First-principles data

DFT (LDA) predicts that Sn4Sb3AsS2Te8 (Cm, monoclinic) (remark: doubtful: it includes the strain energy of another functional's geometry) has a Sn2Sb2STe4–Sn2As2STe4 mixing energy (P-3m1 endmembers as reference) of 2.855 meV per atom.